Mo$_{4}$S$_{3}$Te$_{2}$Se$_{3}$ (space group #6) / rev-vdW-DF2 / density: 6.464 g/cm³ / mean distance to the nearest neighbour: 2.495 Å / lattice constant a: 5.712 Å / lattice constant b: 3.309 Å / lattice constant c: 13.21 Å / β of the conventional cell: 90.39 °
Ta$_{2}$O$_{5}$ (010) (space group #59), 19.5 Å thin film / PBEsol / ionization energy: 5.6 eV
Zn$_{2}$HgCdMg$_{4}$S$_{8}$ (space group #8) / PBEsol / electron effective mass: 0.17 electron masses
FeTeSe (space group Pmn21), (100) surface, 3.7 Å film / PBEsol (remark: doubtful) / surface energy: 1.0 J/m²
GdH3O3 (space group P63/m) / HSE06 / computed widest gap near the Fermi level: 5.353 eV / computed gap between filled and empty levels: 5.353 eV / largest spin moment on one atom: 6.852 μB
zinc-blende CdTe (110), 13.9 Å thin film / PET-OMAD-S (machine-learned potential) / surface energy: 0.3 J/m²
In2TeSe (space group C2/m), sheet, 2 layers / HSE06@PBE / ionization energy: 5.4 eV
RhCuAl2 (space group Pmm2), neutral Rh vacancy (site 3 of 3), 24-atom cell / PBE / density of states within about 0.4 eV of the Fermi level: 0.300 states/eV per atom
L10 FeNi (110), 10.5 Å thin film / PET-OMat-S (machine-learned potential) / surface energy: 2.5 J/m²
W$_{2}$MoTiGe$_{8}$ (space group #6) / PBE+rVV10L (remark: doubtful: it includes the strain energy of another functional's geometry) / formation energy: -0.1 eV per atom
CdMgTe$_{2}$ (11$\bar{2}$0) (space group #160), 7.0 Å thin film / PBE / ionization energy: 5.5 eV
BeK$_{4}$PAs (11$\bar{2}$0) (space group #160), 8.5 Å thin film / RPBE+D3 / computed band gap: 0.2 eV
zinc-blende GaN (110) (space group #216), 11.1 Å thin film / HSE06@PBE / computed smallest direct gap: 2.812 eV; vs expt.: bulk GaN (zincblende, F-43m): band gap 3.3 eV (extrapolated to 0 K)
MnCdBr$_{3}$Cl, free-standing 2D crystal / PBEsol / magnetic moment: 0.8 μB per atom
Zn$_{2}$Hg$_{2}$CdTe$_{5}$ (space group #44) / PET-OMat-S (machine-learned potential) / formation energy: -0.3 eV per atom
ordered Ba₂Hg₀.₅Cd₀.₅Sn(101̄0) surface (space group R3̄m), 8.7 Å thin film / PET-MAD-S 1.6 (machine-learned potential) / surface energy: 0.6 J/m²
Al$_{9}$NbTa$_{2}$ (100) (space group #12), 6.8 Å thin film / PBE / density of states within about 0.2 eV of the Fermi level: 0.453 states/eV per atom
PtSn$_{2}$Se$_{6}$ (space group #164), Sn-site Al (Al$_{Sn}$), on 1 of 8 sublattice sites / PBE+D3(BJ) (remark: doubtful) / net spin moment of the cell: 0.440 μB / largest spin moment on one atom: 0.024 μB
InLa$_{3}$N (space group #123), In-site Bi (Bi$_{In}$), 25% Bi doping, -1.2% biaxial strain in the (001) plane / rSCAN / density of states within about 0.4 eV of the Fermi level: 0.505 states/eV per atom
NiPdGe$_{2}$ (010) (space group #11), 5.3 Å thin film / PBE / work function: 4.4 eV
SnSrSe$_{2}$ (11$\bar{2}$0) (space group #166), 4.4 Å thin film / PBE / ionization energy: 4.5 eV
Pt$_{2}$GeSi (space group #11) / SevenNet-0 (machine-learned potential) / shear modulus (Hill average): 12.36 GPa / Young's modulus (Hill average): 35.83 GPa / Poisson's ratio (Hill average): 0.450 / longitudinal speed of sound in a polycrystal: 3.296 km/s / transverse speed of sound in a polycrystal: 0.994 km/s / elastic Debye temperature: 133.0 K
epsilon-Ti$_{2}$N (100), 12.4 Å thin film / RPBE / work function: 3.2 eV
CaPbB₄C₄ (space group I422), neutral calcium antisite on the lead site, 40-site supercell / PBE / mean outward shift of the defect site's first shell of neighbours: -0.075 Å / largest shift of a host atom: 0.117 Å